PBEsol on HSE06 geometries gives In_Hf-V_O in monoclinic hafnium oxide (charge 0, spin 1/2, on the O site with 3 Hf at a mean 2.08 Å, about C1 symmetry, nucleus: O with 2 Hf at 1.99 to 2.03 Å and 1 In at 2.21 Å, 2.21 Å from the atom with the most spin) (remark: this charge is never the stable one) a ¹⁷O A_iso of -33.4 MHz, an axial component of the ¹⁷O hyperfine tensor, (A∥ − A_iso)/2 of -12.2 MHz, an e²qQ/h for ¹⁷O of -1.99 MHz and a Voronoi atomic spin population ρ of 0.086 electrons. PBEsol on HSE06 geometries predicts that C_Al-N_O in sapphire (alumina) (charge +1, spin 1/2, about C1 symmetry, nucleus: O with 4 Al at 1.83 to 1.97 Å, 2.66 Å from the atom with the most spin) (remark: this charge is never the stable one) has a ¹⁷O A_iso of -4.62 MHz, an axial component of the ¹⁷O hyperfine tensor, (A∥ − A_iso)/2 of -6.08 MHz, an e²qQ/h for ¹⁷O of 2.19 MHz and a Voronoi atomic spin population ρ of 0.036 electrons. HSE06 gives interstitial O next to interstitial O in 4H-SiC (space group P63mc) (4H polytype, charge +1, spin 1/2, about Cs symmetry, nucleus: O with 1 C at 1.42 Å and 1 Si at 1.58 Å, part of the defect, 2.27 Å from the atom with the most spin) (remark: this charge is never the stable one) a ¹⁷O A_iso of -55.5 MHz, an axial component of the ¹⁷O hyperfine tensor, (A∥ − A_iso)/2 of -5.03 MHz, an e²qQ/h for ¹⁷O of -8.49 MHz, an EFG asymmetry parameter η of 0.51, a Voronoi atomic spin population ρ of 0.037 electrons and a s-projected spin magnetization within the atom's PAW sphere of 0.006 electrons. HSE06 gives In_Zn-V_Zn in B4 zinc oxide (charge +1, spin 1, about Cs symmetry, nucleus: O with 3 Zn at 2.00 to 2.02 Å, with the most spin, mean of 2 alike) a ¹⁷O A_iso of -27.2 MHz, an axial component of the ¹⁷O hyperfine tensor, (A∥ − A_iso)/2 of -63.4 MHz, an e²qQ/h for ¹⁷O of -13.4 MHz, an EFG asymmetry parameter η of 0.01, a Voronoi atomic spin population ρ of 0.869 electrons and a s-projected spin magnetization within the atom's PAW sphere of 0.013 electrons.